Simulation summary

rhombohedral AlF$_3$, Cu$_{\mathrm{Al}}$; DD-RSH-CAM (remark: this charge state isn't settled); shortest Cu–F separation, defect charge +2: 1.74 Å; Cu off-site displacement, q = +2: 0.34 Å; shortest Cu–F separation, defect charge +1: 1.74 Å; Cu off-site displacement, q = +1: 0.23 Å; shortest Cu–F separation, defect charge 0: 1.83 Å; Cu off-site displacement, q = 0: 0.00 Å